Calculated properties

PBEsol gives Ga2Al3P4Sb [Cm] (remark: doubtful: it includes the strain energy of another functional's geometry) a mixing energy relative to Ga5P4Sb and Al5P4Sb in the Imm2 structure of 8.966 meV atom⁻¹.